DFT results

## the gas-phase dissociative ionization e⁻ + ZrCl2(NMe2) → ZrCl(NMe2)⁺ + Cl + 2 e⁻
PBE0-D3(BJ)//ωB97X-D3(BJ) results
remark: not checked against measurements
thermochemical reaction threshold ΔE(0 K): 11.56 eV

## surface species SiClN(C(CH₃)(NCH₃))(CH₃) on Si-terminated NiSi₂(111)
RPBE//rev-vdW-DF2 results
remark: the same calculation in rev-vdW-DF2 missed its lab check
E_form relative to CH₄, NH₃, SiH₄, HCl and H₂ gases: 4.52 eV

## Si (silicon), migration of the Mg interstitial, path: the lowest for long-range travel, charge +2
HSE06 results
remark: the same calculation in r2SCAN missed its lab check
lowest principal component of the activation elastic dipole tensor, transition state minus the orientation average of the ground state (positive if the crystal expands): -2.1 eV
intermediate principal component of the activation elastic dipole, saddle point minus orientation-averaged ground state (positive if it expands the crystal): 5.1 eV
largest eigenvalue of ΔPij = Pij(saddle) − ⟨Pij(ground state)⟩ averaged over orientations (positive for lattice expansion): 5.1 eV

## hydroxylated m-HfO₂(1̄11) surface (OH coverage: 2.3 nm⁻² terminal, 2.3 nm⁻² bridging), band of the bend of OH bonded to two Hf (the higher in wavenumber of 2 such; 2 modes per cell) at the reacting site before the step O-H* + SiMe3(NMe2) → O-SiMe3* + HNMe2, simulation cell of 1.3 nm²
rev-vdW-DF2 results
remark: not checked against measurements
absolute IR intensity A per cell (E-field perpendicular to the surface): 1.4 km/mol

## amorphous oxide with a metal composition of In:Ga:Zn = 1:3:2, Ga atom (bonded to 4 O; 3.29 Å from the defect) at an O vacancy holding one H (charge -1; as H on metal; the missing O was bonded to 2 In and 1 Ga; nearest metals Ga at 1.8 Å, In at 1.8 Å, In at 2.0 Å, Ga at 3.2 Å and Ga at 3.2 Å)
r2SCAN results
remark: not checked against measurements; a learned potential made the glass; it may ionize in a larger cell; metals trap two of the electrons, and in HSE06 such forms are almost never as stable as charge +1; without the cell's charged background, about 0.2 eV higher per unit of positive charge; with the core hole its sign may differ
Ga 1s binding energy shift in the initial-state approximation, relative to the Ga mean in the pristine film: -0.20 eV
Ga 1s BE shift (initial state only, same atom, defective minus pristine): -0.13 eV

## wurtzite Al₀.₆₇Sc₀.₃₃N co-doped with Ca (4.17% of cation sites) and Si (4.17% of cation sites), relaxed lattice parameters and positions (zero stress), one Al₂₈Sc₁₆Si₂Ca₂N₄₈ SQS, no configurational averaging
LDA results
remark: the same calculation in r2SCAN+rVV10 missed its lab check
square of the thickness-mode electromechanical coupling factor kt: 23.3 %

## NH₂ on N/Ru(0001) at an N precoverage of 5.9 atoms/nm², A = 1.02 nm²
optB88-vdW//rev-vdW-DF2 results
remark: the same calculation in rev-vdW-DF2 missed its lab check on clean surfaces
reaction energy of formation from gaseous NH₃ and gaseous H₂: -0.55 eV
adsorption energy difference from the bare surface (positive if weaker): 0.18 eV

## gaseous ReMe4⁻, singlet, anion of: tetramethylrhenium
ωB97M-V//ωB97X-D3(BJ) results
S–T gap E_triplet − E_singlet (without ZPVE): 0.28 eV

## solid Co(C6H12N3S2)3 (C6H12N3S2 has SMILES CN(C)C(=S)N=C([S-])N(C)C), molecular crystal, space group Pca21, 4 formula units per primitive cell
rev-vdW-DF2 results
remark: this method missed its lab check on differences between like compounds; probably too high, as the crystal has no thermal expansion or disorder; a very soft mode may overstate the entropy and pressure
entropy of sublimation at 298 K and 1 bar: 317 J/(mol K)

## gas-phase reaction TaF4(OtBu) → TaF4(OH) + Me2C=CH2
transition-state theory on PBE0-D3(BJ) results
remark: not checked against measurements
common logarithm of the unimolecular rate coefficient in the high-pressure limit (s⁻¹), 200 °C: -2.4
common logarithm of the unimolecular rate coefficient in the high-pressure limit (s⁻¹), 300 °C: 0.5
common logarithm of the unimolecular rate coefficient in the high-pressure limit (s⁻¹), 400 °C: 2.6

## an isolated pair of neutral I and Cs atoms, lowest electronic state found, head-on collision, by centre-of-mass energy
scalar-relativistic r2SCAN results
remark: not checked against measurements
internuclear separation at closest approach for E = 1000 eV: 0.753 Å
internuclear separation at closest approach for E = 3000 eV: 0.539 Å

## clean (001) surface of C54-type TiSi₂, tetrakis(dimethylamido)hafnium adsorbed on a full inhibitor layer of butanal (bound by butanal → C4H7O* + H*; 3.8 per nm²), less one molecule per cell,, supercell area of 1.57 nm²
rev-vdW-DF2//r2SCAN+rVV10 results
remark: not checked against measurements; the inhibitors move aside, over an unknown barrier; the slab has a lower form
molecular adsorption energy, E(surface + molecule) − E(surface) − E(molecule): -0.90 eV

## adlayer of Cp on Si-terminated PtSi(011) (axes b < a < c), A = 1.58 nm²
rev-vdW-DF2 results
remark: not checked against measurements
ΔEf per adsorbate at 0.6 nm^-2 vs. CH₄(g) and H₂(g), mean: 4.78 eV
ΔEf per adsorbate at 1.3 nm^-2 vs. CH₄(g) and H₂(g), mean: 4.76 eV
ΔEf per adsorbate at 1.9 nm^-2 vs. CH₄(g) and H₂(g), mean: 4.79 eV
ΔEf per adsorbate at 2.5 nm^-2 vs. CH₄(g) and H₂(g), mean: 4.81 eV
ΔEf per adsorbate at 3.2 nm^-2 vs. CH₄(g) and H₂(g), mean: 4.94 eV
ΔEf per adsorbate at 3.8 nm^-2 vs. CH₄(g) and H₂(g), mean: 5.01 eV

## La-Ta co-doped m-HfO₂ (P21/c), 3.12 cat% La and 3.12 cat% Ta, relaxed lattice parameters and positions (zero stress), one Hf₃₀LaTaO₆₄ SQS, no configurational averaging
r2SCAN+rVV10 results
density: 10.074 g/cm3
effective polar optical phonon frequency: 338 1/cm

## polar orthorhombic (Pca21) Hf0.5Zr0.5O2, (111) film at +3% biaxial strain, one quasi-random Hf16Zr16O64 cell, uniform polarization reversal through the tetragonal structure
r2SCAN+rVV10 results
remark: the tetragonal structure is no minimum here, so the path may pass by others
mean distance moved by the anions relative to the cations: 0.487 Å
path-averaged Z* per anion: -1.93 e

## cubic yttrium oxide (Ia3̄), B replacing O (B_O)
HSE06 results
no-phonon line energy for hole trapping by the defect in charge state +3: 2.94 eV
lattice relaxation energy for hole capture by the +3 charge state: 2.83 eV

## decomposition of surface-bound CH₂C to surface-bound CHC and hydrogen adatom on Pt(111)
rev-vdW-DF2 results
remark: not checked against measurements
energy change of the surface reaction, each species adsorbed on its own: 0.87 eV

## ScAl7N8 (Cm), Si on Al's site, an ordered alloy, on the 4b site with 4 N neighbours at a mean 1.89 Å
DD-RSH-CAM results
remark: a lower state may be missing; a further charge may be stable; this method missed its lab check
highest thermodynamically stable charge state: 1 e
lowest charge state that is stable: -1 e

## the gas-phase dissociative ionization e⁻ + W(CO)4 → W(CO)3⁺ + CO + 2 e⁻
PBE0-D3(BJ)//ωB97X-D3(BJ) results
remark: not checked against measurements
thermochemical reaction threshold ΔE(0 K): 10.14 eV

## CuAl₂ (copper dialuminide) (I4/mcm), Cr replacing Cu (Cr_Cu)
optB86b-vdW on r2SCAN geometries results
remark: not checked against measurements
heat of solution of chromium (references: bulk Cr and bulk Cu): 1.03 eV

## interstitial H atom close to the interface of HfO₂/SiO₂ with Si₀.₇₅Ge₀.₂₅(001) pseudomorphically strained to Si, 1.0 Å into the Si0.75Ge0.25 from interface 1, the upper (001) face of Si0.75Ge0.25 against SiO2, bonded to 2 Si at charge +1, bonded to 1 Si at charge -1, Fermi level at the VBM of Si0.75Ge0.25, against H2 molecules
r2SCAN results
remark: one site in one model; not checked against measurements
E_f (q = +1): 0.94 eV

## hydroxylated α-cristobalite SiO₂(101) with 4.9 single silanols per nm², reaction O-H* + SiMe3(NEt2) → O-SiMe2(NEt2)* + CH4 (first ligand exchange), surface supercell of 1.63 nm²
r2SCAN+rVV10 results
d(H–C) at the TS (bond formed): 1.13 Å
d(Si–O) at the TS (bond formed): 2.96 Å
transition-state interatomic distance of the O–H bond broken in the reaction: 1.85 Å
transition-state interatomic distance of the Si–C bond broken in the reaction: 2.49 Å
lower bound on the imaginary frequency of the transition state: 56 1/cm

## amorphous In-Ga-Zn oxide (In:Ga:Zn = 3:2:1), O atom (bonded to 2 Ga and 1 Zn; 3.88 Å from the defect) at an O vacancy holding one H (charge -1; as H on metal; the missing O was bonded to 2 In and 2 Ga; nearest metals In at 2.0 Å, In at 2.3 Å, Ga at 2.3 Å, Ga at 2.3 Å and In at 2.9 Å)
HSE06 on r2SCAN geometries results
remark: such values missed their lab check; a learned potential made the glass; it may ionize in a larger cell; metals trap two of the electrons, and in HSE06 such forms are almost never as stable as charge +1
¹⁷O C_Q: 3.96 MHz

## wurtzite Al0.75Sc0.25N with Zn on 2.08% of the cation sites and O on 2.08% of the anion sites, stress-free, one quasi-random Al35Sc12ZnN47O cell, single domain
LDA results
remark: the same calculation in r2SCAN+rVV10 missed its lab check
piezoelectric charge coefficient (d33): 19.2 pm/V
piezoelectric charge coefficient (d31): -7.1 pm/V
piezoelectric charge coefficient (d15): -3.1 pm/V
d33,f (clamped film, along c): 10.75 pm/V

## gas-phase reaction BMe(OH)2 → B(OH)2 + Me
ωB97M-V//PBE0-D3(BJ) results
remark: not checked against measurements
BDE_298: 447.5 kJ/mol
reaction Gibbs free energy at 298 K and 1 bar: 403 kJ/mol
reaction Gibbs free energy at 500 K and 1 bar: 371 kJ/mol
reaction Gibbs free energy at 700 K and 1 bar: 339 kJ/mol

## SiHF₂* → SiF₂* + H* on Co/Si-terminated CoSi(100)
r2SCAN+rVV10//rev-vdW-DF2 results
remark: not checked against measurements; the slab's lower magnetic state isn't used
energy change of the surface reaction, each species adsorbed on its own: 0.42 eV

## Si(ads) on Mo₃Si(110) with Si termination, A = 1.35 nm²
rev-vdW-DF2 results
work function at an adsorbate density of 17.7 nm⁻²: 4.65 eV
q_Bader per adsorbate (average, 17.7 nm⁻²): -0.03 e

## the (11-21)[1-100] symmetric tilt grain boundary in hcp Ti
PBEsol results
remark: not checked against measurements; a lower structure may exist; may depend on the cell's size
separation work: 4.19 J m⁻²

## CoSi2 (Fm-3m), free-standing 0.61 nm thick (111) film, 6 atomic layers, both faces Si-terminated and cut 0.77 Å above the next Co layer, 300 K, current along [10-1]
PBEsol on rescaled r2SCAN geometries results
remark: not checked against measurements
ballistic conductance per unit width at E − EF = -0.2 eV: 9.99 G₀/nm
ballistic conductance per unit width at E − EF = -0.1 eV: 9.29 G₀/nm
ballistic conductance per unit width at E − EF = +0.1 eV: 7.34 G₀/nm
ballistic conductance per unit width at E − EF = +0.2 eV: 6.27 G₀/nm

## decomposition of surface-bound SiHCl₃ to surface-bound SiHCl₂ and chlorine adatom on Ir(111)
rev-vdW-DF2 results
remark: this method missed its lab check; it probably has a faster way to split; the saddle is mainly another motion than the bond's breaking
ETS − EIS, with the adsorbed reactant as initial state: 0.49 eV
TS energy vs. gas-phase reactant: 0.03 eV

## gaseous LaCl2(NCO), name: dichloro(isocyanato)lanthanum
ωB97X-D3(BJ) results
central atom–ligand distance d(La–Cl): 2.600 Å
lanthanum–nitrogen distance: 2.302 Å
Cl–La–Cl angle: 120 deg
Cl–La–N valence angle: 119 deg

## strontium-doped ZrO₂ in the polar Pca2_1 phase, Sr on 3.12% of cation sites with compensating V_O on 1.56% of O sites, (111) film, 0% biaxial strain, one Zr₃₁SrO₆₃ SQS
r2SCAN+rVV10 results
remark: not checked against measurements
average clamped static dielectric constant: 25.2
static dielectric constant normal to the film at fixed strain: 25.6
average ion-clamped dielectric constant ε∞: 4.99
εaa(0) at fixed strain, a being the long axis: 21.6
ε22(0), electronic plus ionic, at fixed strain: 26.3
ε33^S (static, polar axis c): 27.6